{"formula": "shorted KNbO3-based FeCAP (P4mm phase, (001) orientation) with Al(001) electrodes", "case": "16 cation planes thick, ending in NbO2 below and KO above, fcc Al strained to fit the film, abrupt single-domain model, polarized away from the top interface, planes counted from the interface that the polarization points away from", "xc": "r²SCAN+rVV10", "remark": "not checked against measurements; an electrode reconstructed", "mean QTAIM charge of the cations in cation plane 13 [e]": 0.83, "mean QTAIM charge of the cations in cation plane 14 [e]": 2.80, "mean QTAIM charge of the cations in cation plane 15 [e]": 0.83, "mean QTAIM charge of the cations in cation plane 16 [e]": 2.14}
{"formula": "tetragonal (P4mm) KNbO3(001) sandwiched between VO2-terminated SrVO3(001) electrodes under short-circuit conditions", "case": "17 cation planes thick, ending in KO, cubic perovskite SrVO3 strained to fit the film, abrupt single-domain model, planes counted from the interface that the polarization points away from", "xc": "r²SCAN+rVV10", "remark": "not checked against measurements", "mean QTAIM charge of the cations in cation plane 13 [e]": 0.83, "mean QTAIM charge of the cations in cation plane 14 [e]": 2.85, "mean QTAIM charge of the cations in cation plane 15 [e]": 0.83, "mean QTAIM charge of the cations in cation plane 16 [e]": 2.83, "mean QTAIM charge of the cations in cation plane 17 [e]": 0.83}
{"formula": "RuAl(001)/BaTiO3(001)/RuAl(001) capacitor (P4mm film, Ru-terminated electrodes) under short-circuit boundary conditions", "case": "17-cation-layer film, TiO2 termination, CsCl-structured RuAl strained to the film lattice, abrupt monodomain model, polarization pointing from the first layer to the last", "xc": "r²SCAN+rVV10", "remark": "not checked against measurements; the electrode is strained by up to 5.9%", "mean QTAIM charge of the cations in cation plane 13 [e]": 2.30, "mean QTAIM charge of the cations in cation plane 14 [e]": 1.56, "mean QTAIM charge of the cations in cation plane 15 [e]": 2.29, "mean QTAIM charge of the cations in cation plane 16 [e]": 1.57, "mean QTAIM charge of the cations in cation plane 17 [e]": 2.02}
{"formula": "shorted PbTiO3-based FeCAP (P4mm phase, (001) orientation) with Pt(001) electrodes", "case": "17 cation planes thick, ending in PbO, at -1% biaxial strain, fcc Pt strained to fit the film, abrupt single-domain model, planes counted from the interface that the polarization points away from", "xc": "r²SCAN+rVV10", "remark": "not checked against measurements", "mean QTAIM charge of the cations in cation plane 13 [e]": 1.43, "mean QTAIM charge of the cations in cation plane 14 [e]": 2.28, "mean QTAIM charge of the cations in cation plane 15 [e]": 1.43, "mean QTAIM charge of the cations in cation plane 16 [e]": 2.28, "mean QTAIM charge of the cations in cation plane 17 [e]": 1.14}
{"formula": "RhAl(001)/PbTiO3(001)/RhAl(001) capacitor (P4mm film, Rh-terminated electrodes) under short-circuit boundary conditions", "case": "16 cation planes thick, ending in TiO2 below and PbO above, CsCl-type RhAl strained to fit the film, abrupt single-domain model, polarized away from the top interface, planes counted from the interface that the polarization points away from", "xc": "r²SCAN+rVV10", "remark": "not checked against measurements; the electrode is strained by up to 7.8%", "mean QTAIM charge of the cations in cation plane 13 [e]": 1.43, "mean QTAIM charge of the cations in cation plane 14 [e]": 2.29, "mean QTAIM charge of the cations in cation plane 15 [e]": 1.43, "mean QTAIM charge of the cations in cation plane 16 [e]": 2.04}
{"formula": "KNbO3(001) thin-film capacitor (polar tetragonal P4mm phase) with TiN(001) electrodes at zero bias (short circuit)", "case": "17 cation planes thick, ending in KO, rock-salt TiN strained to fit the film, abrupt single-domain model, polarity named as it started, planes counted from the interface that the polarization points away from", "xc": "r²SCAN+rVV10", "remark": "not checked against measurements; the electrode is strained by up to 6.0%; the film lost most of its polarization as it relaxed", "mean QTAIM charge of the cations in cation plane 13 [e]": 0.83, "mean QTAIM charge of the cations in cation plane 14 [e]": 2.81, "mean QTAIM charge of the cations in cation plane 15 [e]": 0.83, "mean QTAIM charge of the cations in cation plane 16 [e]": 2.77, "mean QTAIM charge of the cations in cation plane 17 [e]": 0.80}
{"formula": "shorted KNbO3-based FeCAP (P4mm phase, (001) orientation) with Ag(001) electrodes", "case": "16 cation planes thick, ending in NbO2 below and KO above, fcc Ag strained to fit the film, abrupt single-domain model, polarized toward the top interface, reached by spontaneous reversal from the opposite polarity, planes counted from the interface that the polarization points away from", "xc": "r²SCAN+rVV10", "remark": "not checked against measurements", "mean QTAIM charge of the cations in cation plane 13 [e]": 2.83, "mean QTAIM charge of the cations in cation plane 14 [e]": 0.84, "mean QTAIM charge of the cations in cation plane 15 [e]": 2.81, "mean QTAIM charge of the cations in cation plane 16 [e]": 0.82}